DFT results

compound, space group, case, theory, remark, result
"Al2O3-covered, cation-terminated In0.5Ga0.5As(001)", -, As atom (bonded to 2 Ga at 2.42 to 2.49 Å and 2 In at 2.64 to 2.66 Å; 4.0 Å from the defect's centre; 7.8 Å into the In0.5Ga0.5As from the interface) at an As vacancy (charge +1; 7.9 Å into the In0.5Ga0.5As from the interface) in a stack, HSE06 ΔSCF, atoms' shifts narrowly missed their lab check; one small model of the interface; the alloy is an ordered stand-in, As 3d BE shift vs. the same atom without the defect 0.42 eV
diamond cubic Si, Fd-3m, "As on Si's site next to As on Si's site, charge 0, atom: As with 3 Si at 2.40 Å, part of the defect", PBEsol ΔSCF on r2SCAN geometries, such values missed their lab check; one k-point can split like atoms by about 0.3 eV, As 3d XPS chemical shift vs. As on the Si site (q = +1) -1.14 eV
c-boron monoarsenide, -, "Si replacing B (Si_B), charge +1, atom: As with 3 B at 2.06 Å and 1 Si at 2.28 Å, 2.3 Å from the defect", r2SCAN ΔSCF, such values missed their lab check, "ΔBE(As 3d) vs. defect-free bulk 0.60 eV; As 3d BE shift due to initial-state effects, relative to the perfect lattice 0.63 eV; final-state contribution to the As 3d core-level shift relative to the perfect crystal -0.03 eV"
CuAu-I ordered InGaAs2, -, "Ti replacing Ga (Ti_Ga), In and Ga in alternate (001) planes (the real alloy is mostly random), charge +1, atom: As with 1 Ti at 2.48 Å, 1 Ga at 2.51 Å and 2 In at 2.67 Å, 2.5 Å from the defect", r2SCAN ΔSCF, such values missed their lab check; one k-point can split like atoms by about 0.3 eV, "ΔBE(As 3d) vs. defect-free bulk 0.12 eV; As 3d BE shift due to initial-state effects, relative to the perfect lattice 0.12 eV; final-state contribution to the As 3d core-level shift relative to the perfect crystal 0.00 eV"
zinc-blende GaAs, F-43m, "Si on As's site next to a vacancy of Ga, charge -2, atom: As with 3 Ga at 2.42 to 2.45 Å, 2.2 Å from the defect", r2SCAN ΔSCF, such values missed their lab check; one k-point can split like atoms by about 0.3 eV, "ΔBE(As 3d) vs. defect-free bulk -1.09 eV; As 3d BE shift due to initial-state effects, relative to the perfect lattice -1.03 eV; final-state contribution to the As 3d core-level shift relative to the perfect crystal -0.06 eV"
HfO2 on GaAs(001) with Ga termination, -, As atom (bonded to 4 Ga at 2.38 to 2.44 Å; 2.2 Å into the GaAs from the interface) in a stack, HSE06 ΔSCF, atoms' shifts narrowly missed their lab check; one small model of the interface, As 3d core-level shift with respect to the mean binding energy in the GaAs interior -0.22 eV
zinc-blende aluminium arsenide, "F-43m, #216", "Si replacing Al (Si_Al), charge +1, atom: As with 1 Si at 2.40 Å and 3 Al at 2.50 Å, 2.4 Å from the defect", r2SCAN ΔSCF, such values missed their lab check, "ΔBE(As 3d) vs. defect-free bulk 0.76 eV; As 3d BE shift due to initial-state effects, relative to the perfect lattice 0.83 eV; final-state contribution to the As 3d core-level shift relative to the perfect crystal -0.07 eV"
wurtzite gallium mononitride, -, "pair made of interstitial Ga and As replacing N (Ga_i–As_N), charge +3, atom: As with 5 Ga at 2.29 to 2.46 Å, part of the defect", r2SCAN ΔSCF, such values missed their lab check, As 3d XPS chemical shift vs. As on the Ga site (q = +2) -3.31 eV; initial-state contribution to the As 3d core-level shift relative to substitutional As on the Ga site in charge state +2 -3.25 eV; As 3d XPS shift due to final-state effects (referenced to arsenic substituting for gallium in the +2 charge state) -0.06 eV
rutile GeO2, P42/mnm, "As on Ge's site next to F on O's site, charge 0, atom: As with 5 O at 1.85 to 2.12 Å and 1 F at 2.31 Å, part of the defect", HSE06 ΔSCF on r2SCAN geometries, such values missed their lab check, As 3d XPS chemical shift vs. As on the Ge site (q = +1) -2.21 eV
alpha-quartz silicon(IV) oxide, -, "pair made of Mg replacing Si and As replacing Si (Mg_Si–As_Si), charge -1, atom: As with 4 O at 1.62 to 1.71 Å, part of the defect", PBEsol ΔSCF on r2SCAN geometries, such values missed their lab check, As 3d XPS chemical shift vs. As on the Si site (q = +1) -2.36 eV
germanium-I, -, "pair made of a Ga substitutional and an As substitutional (Ga_Ge–As_Ge), at the measured lattice, charge 0, atom: As with 3 Ge at 2.48 Å and 1 Ga at 2.50 Å, part of the defect", PBEsol ΔSCF on r2SCAN geometries, "such values missed their lab check; one k-point can split like atoms by about 0.3 eV; less sure, as charge may have moved towards the hole", As 3d XPS chemical shift vs. As on the Ge site (q = +1) -0.43 eV
pseudomorphic AlAs/GaAs(001), -, As atom (bonded to 4 Al at 2.46 Å; 2.1 Å into the AlAs from the interface) in a stack, r2SCAN ΔSCF on HSE06 geometries, atoms' shifts narrowly missed their lab check; one small model of the interface; includes this model's interface dipole, As 3d core-level shift with respect to the mean binding energy in the GaAs interior -0.11 eV